DFT results

Ti2VC2Si (space group P6_3mc, hexagonal) was studied in PBEsol, where its elastic constant C33 equals 378.1 GPa, its elastic constant C44 equals 177.9 GPa, its Poisson's ratio (Hill average) equals 0.234, its longitudinal speed of sound in a polycrystal equals 8.966 km/s, its transverse speed of sound in a polycrystal equals 5.283 km/s and its elastic Debye temperature equals 779.5 K. Within PBEsol, Sc2RhZn (space group P4/mmm, tetragonal) is found to have an elastic constant C33 of 137.7 GPa, an elastic constant C44 of 59.02 GPa, a Drude plasma energy (along c) of 4.968 eV, a resistivity times mean free path, ρλ (mean over directions) of 10.68 10⁻¹⁶ Ω m², a resistivity times mean free path, ρλ (in the basal plane) of 10.43 10⁻¹⁶ Ω m² and a resistivity times mean free path, ρλ (along c) of 11.22 10⁻¹⁶ Ω m². Within PBEsol, Mg2NiZn3 (space group R-3m) is found to have an elastic constant C33 of 204.0 GPa, an elastic constant C44 of 69.00 GPa, a Poisson's ratio (Hill average) of 0.226, a longitudinal speed of sound in a polycrystal of 5.566 km/s, a transverse speed of sound in a polycrystal of 3.312 km/s and an elastic Debye temperature of 444.7 K. Within PBEsol, ordered MgS0.5Se0.25Te0.25 (space group I-42m, tetragonal) is found to have an elastic constant C33 of 56.34 GPa, an elastic constant C44 of 21.95 GPa, a Poisson's ratio (Hill average) of 0.358, a longitudinal speed of sound in a polycrystal of 4.824 km/s, a transverse speed of sound in a polycrystal of 2.265 km/s and an elastic Debye temperature of 256.8 K. Sc2AlO (space group P6_3/mmc, hexagonal) was studied in HSE12s, where its elastic constant C33 equals 221.9 GPa, its elastic constant C44 equals 102.8 GPa, its Poisson's ratio (Hill average) equals 0.202, its longitudinal speed of sound in a polycrystal equals 8.146 km/s, its transverse speed of sound in a polycrystal equals 4.976 km/s and its elastic Debye temperature equals 655.8 K. ordered Hf0.5Zr0.5WGe (space group I4mm, tetragonal) was studied in PBEsol, where its elastic constant C33 equals 342.4 GPa, its elastic constant C44 equals 69.13 GPa and its Poisson's ratio (Hill average) equals 0.386. Within PBEsol, Zr2PdN (space group P63/mmc) is found to have an elastic constant C33 of 311.2 GPa, an elastic constant C44 of 54.06 GPa, a Poisson's ratio (Hill average) of 0.342, a longitudinal speed of sound in a polycrystal of 5.632 km/s, a transverse speed of sound in a polycrystal of 2.763 km/s and an elastic Debye temperature of 372.1 K. Rb2AsCl5 (space group I4mm, tetragonal) was studied in PBEsol, where its elastic constant C33 equals 19.62 GPa, its elastic constant C44 equals 7.87 GPa, its Poisson's ratio (Hill average) equals 0.258, its longitudinal speed of sound in a polycrystal equals 2.708 km/s, its transverse speed of sound in a polycrystal equals 1.548 km/s and its elastic Debye temperature equals 163.8 K. Within PBEsol, NbWGe2Si2 (space group P4mm, tetragonal) is found to have an elastic constant C33 of 401.9 GPa, an elastic constant C44 of 186.6 GPa, a Drude plasma energy (mean over directions) of 3.692 eV, a Drude plasma energy (in the basal plane) of 4.284 eV, a Drude plasma energy (along c) of 2.047 eV and a resistivity times mean free path, ρλ (mean over directions) of 21.60 10⁻¹⁶ Ω m². SrAu2AgAl2 (space group P-3m1) was studied in PBEsol, where its elastic constant C33 equals 89.17 GPa, its elastic constant C44 equals 29.91 GPa, its Drude plasma energy (mean over directions) equals 5.170 eV, its Drude plasma energy (in the basal plane) equals 6.221 eV, its Drude plasma energy (along c) equals 1.664 eV and its resistivity times mean free path, ρλ (mean over directions) equals 16.92 10⁻¹⁶ Ω m². Ba2Zn (space group I4/mcm, tetragonal) was studied in PBEsol, where its elastic constant C33 equals 30.00 GPa, its elastic constant C44 equals 4.14 GPa, its Drude plasma energy (mean over directions) equals 3.105 eV, its Drude plasma energy (in the basal plane) equals 2.962 eV, its Drude plasma energy (along c) equals 3.374 eV and its resistivity times mean free path, ρλ (mean over directions) equals 20.03 10⁻¹⁶ Ω m². Sr2CuO2Cl (space group R-3m, rhombohedral) was studied in PBEsol, where its elastic constant C33 equals 85.00 GPa, its elastic constant C44 equals 17.40 GPa, its Poisson's ratio (Hill average) equals 0.338, its longitudinal speed of sound in a polycrystal equals 4.484 km/s, its transverse speed of sound in a polycrystal equals 2.217 km/s and its elastic Debye temperature equals 269.7 K. MgAs2O6 (space group P-31m, trigonal) was studied in PBEsol, where its elastic constant C33 equals 184.1 GPa, its elastic constant C44 equals 57.96 GPa, its Poisson's ratio (Hill average) equals 0.258, its longitudinal speed of sound in a polycrystal equals 7.177 km/s, its transverse speed of sound in a polycrystal equals 4.100 km/s and its elastic Debye temperature equals 627.6 K. Within PBEsol, Cs2TeO4 (space group I-42m) is found to have an elastic constant C33 of 14.86 GPa, an elastic constant C44 of 1.62 GPa, a Poisson's ratio (Hill average) of 0.427, a longitudinal speed of sound in a polycrystal of 2.335 km/s, a transverse speed of sound in a polycrystal of 0.833 km/s and an elastic Debye temperature of 87.85 K. Hf2PtS2Se4 (space group P3m1, trigonal) was studied in rVV10, where its elastic constant C33 equals 40.75 GPa, its elastic constant C44 equals 13.20 GPa and its Poisson's ratio (Hill average) equals 0.238. Within HSE06, CaPdAl6 (space group P4/mmm, tetragonal) is found to have an elastic constant C33 of 110.9 GPa, an elastic constant C44 of 52.58 GPa, a Poisson's ratio (Hill average) of 0.291, a longitudinal speed of sound in a polycrystal of 6.303 km/s, a transverse speed of sound in a polycrystal of 3.423 km/s and an elastic Debye temperature of 423.7 K.